Simulation summary

HSE06 on r2SCAN+rVV10 geometries predicts that Ti in place of Hf at the 180° domain wall on (100) in polar orthorhombic (Pca21) HfO2 (with the tetragonal pattern reversed and the polar layers in register, charge 0, defect at (0, 0, 0) of the non-polar parent's cell, one defect per 51 Å² of wall) (remark: not checked against measurements) has a binding energy of the defect to the domain wall, positive for attraction of 0.154 eV and an absolute energy difference between the two domains of 0.001 eV.
r2SCAN+rVV10 gives a (Sc_Al)₂ complex at the 180° domain wall lying in the (10-10) plane of wurtzite AlN (zigzag-type inversion domain wall (IDB*), charge 0, defect occupying (0.333, 0.667, 0) and (-0.667, -0.333, 0) of the non-polar reference cell, one per 93 Å² of wall) (remark: not checked against measurements) a binding energy of the defect to the domain wall, positive for attraction of 0.062 eV and an absolute energy difference between the two domains of 0.000 eV.
HSE06 on r2SCAN+rVV10 geometries gives Be in place of Al at the 180° domain wall on (10-10) in wurtzite AlN (the zigzag inversion boundary IDB*, charge -1, one defect per 93 Å² of wall) (remark: not checked against measurements; uncorrected for its images' field, which can attract the wall) a binding energy of the defect to the domain wall, positive for attraction of 0.157 eV and an absolute energy difference between the two domains of 0.000 eV.
HSE06 on r2SCAN+rVV10 geometries gives Gd_Hf at the 180° domain wall on (100) in polar orthorhombic HfO2 (space group Pca2_1) (with the tetragonal pattern reversed and the polar layers in register, charge -1, defect at (0, 0, 0) of the non-polar parent's cell, one defect per 51 Å² of wall) (remark: not checked against measurements; uncorrected for its images' field, which can attract the wall) a binding energy of the defect to the domain wall, positive for attraction of 0.216 eV and an absolute energy difference between the two domains of 0.003 eV.
LDA on r2SCAN+rVV10 geometries predicts that Ti dopant on the Zn sublattice at the (21-30)-plane 180° domain wall in wurtzite ZnO (IDB* structure, kink-kink separation 2.5 cells, kink-mediated wall motion using the existing kinks, defect charge state q = +2, areal density 1/(89 Å²) on the wall) (remark: not checked against measurements; uncorrected for its images' field, which can attract the wall) has a binding energy of the defect to the domain wall, positive for attraction of 0.146 eV and an absolute energy difference between the two domains of 0.000 eV.
r2SCAN on r2SCAN+rVV10 geometries predicts that Ca dopant on the Al sublattice at the (21-30)-plane 180° domain wall in wurtzite AlN (IDB* structure, kink-kink separation 2.5 cells, kink-mediated wall motion using the existing kinks, defect charge state q = -1, areal density 1/(82 Å²) on the wall) (remark: not checked against measurements; uncorrected for its images' field, which can attract the wall) has a binding energy of the defect to the domain wall, positive for attraction of 0.121 eV and an absolute energy difference between the two domains of 0.000 eV.
r2SCAN+rVV10 gives Hf in place of Zr at the 180° domain wall on (010) in polar orthorhombic (Pca21) ZrO2 (with the tetragonal pattern reversed and the polar layers in register, which is locally Pbca, charge 0, defect at (0, 0, 0) of the non-polar parent's cell, one defect per 54 Å² of wall) (remark: not checked against measurements) a binding energy of the defect to the domain wall, positive for attraction of 0.004 eV and an absolute energy difference between the two domains of 0.001 eV.
r2SCAN+rVV10 gives Sr_Zr at the 180° domain wall on (010) in polar orthorhombic ZrO2 (space group Pca2_1) (tetragonal order parameter of equal sign on both sides, polar layers in registry, charge q = -2, defect at (0, 0, 0) referred to the nonpolar parent cell, 54 Å² of wall per defect) (remark: not checked against measurements; the periodic cell distorts the wall's potential step; the wall slides freely from some places; uncorrected for its images' field, which can attract the wall) a binding energy of the defect to the domain wall, positive for attraction of 0.183 eV.
PBEsol on r2SCAN+rVV10 geometries gives F_O at the 180° domain wall on (010) in polar orthorhombic Hf0.5Zr0.5O2 (space group Pca2_1) (wall retaining the tetragonal pattern and polar-layer alignment, layer-by-layer cation order along [001], q = +1, defect at reduced coordinates (0.25, 0.75, 0.25) of the nonpolar parent structure, 3-fold oxygen site, 53 Å² of wall per defect) (remark: not checked against measurements; uncorrected for its images' field, which can attract the wall) a binding energy of the defect to the domain wall, positive for attraction of -0.002 eV and an absolute energy difference between the two domains of 0.012 eV.
LDA on r2SCAN+rVV10 geometries gives N_O at the 180° domain wall on (010) in polar orthorhombic HfO2 (space group Pca2_1) (DW type: tetragonal pattern conserved with no polar-layer offset, charge: -1, defect position in nonpolar parent cell: (0.25, 0.75, 0.25), site: 3-fold O, DW area per defect: 106 Å²) (remark: not checked against measurements; uncorrected for its images' field, which can attract the wall) a binding energy of the defect to the domain wall, positive for attraction of 0.148 eV and an absolute energy difference between the two domains of 0.003 eV.
r2SCAN+rVV10 predicts that W substituting for Ti at the 180° domain wall on (100) in tetragonal BaTiO3 (epitaxially strained to SrTiO3 (a and b fixed), charge state q = +2, defect at fractional coordinates (0.5, 0.5, 0.5) of the non-polar parent cell, one defect per 65 Å² of wall) (remark: not checked against measurements; uncorrected for its images' field, which can attract the wall) has a binding energy of the defect to the domain wall, positive for attraction of 0.002 eV and an absolute energy difference between the two domains of 0.000 eV.
HSE06 on r2SCAN+rVV10 geometries gives N_O at the 180° domain wall on (010) in polar orthorhombic Hf0.5Zr0.5O2 (space group Pca2_1) (with the tetragonal pattern reversed and the polar layers in register, which is locally Pbca, cations ordered in planes that alternate along c, at +1% biaxial strain across the polar axis, charge -1, defect at (0.25, 0.25, 0.25) of the non-polar parent's cell, 4-fold O site, one defect per 53 Å² of wall) (remark: not checked against measurements; uncorrected for its images' field, which can attract the wall) a binding energy of the defect to the domain wall, positive for attraction of 0.046 eV and an absolute energy difference between the two domains of 0.006 eV.